With HSE06, we obtain for MnAgAu2S4 (space group I-42m) (remark: doubtful: the cell and its end members may not have kept one structure) an energy of mixing from MnAg3S4 and MnAu3S4 in the I-42m structure of -15.29 meV/atom.